* CaSb (P-62m), $\mathrm{Ca_{i}}$ (q = 0), periodic cell with 36 atoms: r²SCAN (remark: doubtful: the cell's symmetry or starting geometry may have kept it from a lower structure) max. displacement of host atoms 0.455 Å
* In2Ga2P3As (R3m), neutral Ga-on-In antisite (site 2 of 4), 48-atom cell, from the pure elements: r²SCAN defect formation energy -0.44 eV
* Cs4K4Te3Se (I4mm): PET-OMat-S (machine-learned potential) bulk modulus B 12 GPa
* AlIn$_4$P$_3$Sb$_2$ (I-4m2), (100) slab, slab thickness = 8.6 Å: HSE calculated lowest direct band-gap energy E$_{dir}$ 1.437 eV
* SrLaAgSe3 (P21/m), (001) surface, 9.7 Å film: mBEEF (remark: doubtful: it includes the strain energy of another functional's geometry) surface formation energy 0.29 J m⁻²
* BPd$_4$Pt$_2$ (Fddd), $\mathrm{v_{B}}$ (q = 0), periodic cell with 28 atoms: r²SCAN N(E) within ~0.4 eV of E$_F$ 1.099 states/eV per atom
* Co$_2$Fe$_9$Mn$_3$Ni (Cm): GGA-PBEsol (remark: doubtful) N(E) within ~0.4 eV of E$_F$ 1.468 states/eV per atom, spin polarisation near the Fermi level 1.63 %, maximum local spin moment 1.294 μB, MnFe$_3$Ni–MnFe$_3$Co mixing energy (R3m endmembers as reference) -0.036 meV/atom
* SrCu2SnSb2 (P-3m1), P substituting for Sb, 1 in 8: AM05 (remark: doubtful: it includes the strain energy of another functional's geometry) substitution energy E$_{sub}$ -0.31 eV
* BaSO4 (Pnma), (001) surface, 3.6 Å film: r²SCAN+D3(BJ)-ATM EA 1.49 eV
* NbRh2Zn (I4/mmm), (100) surface, 6.1 Å film: r²SCAN mean NN distance 2.634 Å, separation of the film's two opposite outermost atomic planes 4.298 Å, shortest interatomic distance 2.581 Å
* Br$_2$Cl$_2$Pt (P-1), $\mathrm{Te_{Br}}$, site fraction 1/14: rVV10 calculated maximum gap around the Fermi energy 0.325 eV, calculated energy gap between occupied and unoccupied states 0.153 eV
* AuMg$_4$Sn (R-3m), $\mathrm{Au_{i}}$ (q = 0), periodic cell with 24 atoms: AM05 N(E) within ~0.4 eV of E$_F$ 0.351 states/eV per atom
* O$_2$S$_2$SnSr$_2$ (C2/m): MACE-MPA-0 (machine-learned potential) V/N 20.1 Å³ per atom
* MgTi2Ir2Co2Al (P-4m2), Zn substituting for Al, 1 in 4: PET-OMat-S (machine-learned potential) substitution energy E$_{sub}$ 1.13 eV
* Ga$_4$Ir$_2$Sr$_3$ (C2/m): r²SCAN (remark: without LO-TO splitting) highest phonon wavenumber at q = 0 (without LO–TO splitting) 236 cm^-1
* BiHfTi (Pnma): GGA-PBEsol formation energy from the elements -0.20 eV/atom
* O$_8$SiTi$_3$ (Pm), $\mathrm{v_{Ti}}$ (q = 0) (site 1 of 3), 24-atom supercell, referenced to the pure elements: r²SCAN (remark: doubtful: it includes the strain energy of another functional's geometry) defect formation energy 15.29 eV
* CdPb$_5$Se$_6$ (C2/m), (010) slab, slab thickness = 19.1 Å: HSE EA 3.75 eV
* Ti3Mo3Ge2Si (P-62m), (10-10) surface, 6.0 Å film: r²SCAN+SOC (remark: doubtful: it includes the strain energy of another functional's geometry) surface formation energy 2.21 J m⁻²
* Co$_3$MoSi$_5$ (P3m1), (11-20) slab, slab thickness = 5.7 Å: HISS (remark: doubtful: it includes the strain energy of another functional's geometry) surface formation energy 2.39 J m⁻²
* Mg$_2$ScSn$_3$, (100)-oriented film, ~9 Å slab cut parallel to the {110} planes of the tetragonal parent structure: DFT-LDA N(E) within ~0.2 eV of E$_F$ 0.562 states/eV per atom
* As$_2$BaMn$_2$O (P4/mmm), $\mathrm{As_{Mn}}$ (q = 0), periodic cell with 24 atoms: GGA-PBEsol N(E) within ~0.4 eV of E$_F$ 0.563 states/eV per atom, spin polarisation near the Fermi level -6.34 %, cell spin magnetic moment 3.704 μB, maximum local spin moment 3.038 μB
* NiAs-type AlP (P6$_3$/mmc), $\mathrm{P_{i}}$ (q = 0), periodic cell with 48 atoms: GGA-PBEsol N(E) within ~0.4 eV of E$_F$ 0.142 states/eV per atom
* orthorhombic FeSi$_2$: DFT-LDA (remark: doubtful: it includes the strain energy of another functional's geometry) formation energy from the elements -0.61 eV/atom [measured: formation enthalpy -19.4 kcal/mol (β-lebeauite, 298 K)]
* AlHfPd$_6$ (P4/mmm), $\mathrm{Zn_{Pd}}$ (next to 4 Hf and 8 Pd), site fraction 1/24: r²SCAN (remark: doubtful) substitution energy E$_{sub}$ -0.09 eV
* HfPtNi4 (F-43m), neutral Ni vacancy, 24-atom cell: DFT-LDA N(E) within ~0.4 eV of E$_F$ 1.204 states/eV per atom
* GaLa$_2$Si$_3$ (Fmmm): r²SCAN+SOC formation energy from the elements -0.73 eV/atom
* ThSi2-type YSi2 (I41/amd), Bi substituting for Si, 1 in 20: GGA-PBEsol N(E) within ~0.4 eV of E$_F$ 0.400 states/eV per atom
* AlGaZn$_2$Zr$_2$, (11-20)-oriented film, thickness ≈ 8 Å, In substituted for the outermost Al: r²SCAN work function 4.55 eV
* Ti3O4 (I4/mmm), N substituting for O (4-fold site), 1 in 20: r²SCAN+D3(BJ)-ATM N(E) within ~0.4 eV of E$_F$ 0.326 states/eV per atom
* F$_6$OSn$_4$ (P2$_1$2$_1$2$_1$), (001) slab, slab thickness = 8.0 Å: HISS+SOC (remark: doubtful: it includes the strain energy of another functional's geometry) surface formation energy 0.11 J m⁻²
* Bi$_4$Ni (P4/nbm), (100) slab, slab thickness = 13.0 Å: GGA-PBEsol mean NN distance 2.698 Å, separation of the film's two opposite outermost atomic planes 11.89 Å, shortest interatomic distance 2.610 Å